DFT results

| formula | symmetry | system | functional | remark | defect formation enthalpy ΔHf [eV] |
|---|---|---|---|---|---|
| InAlPSb | P3m1, #156 | neutral P-on-Al antisite defect, 36-atom cell, from the pure elements | PBE | doubtful: it includes the strain energy of another functional's geometry | 1.92 |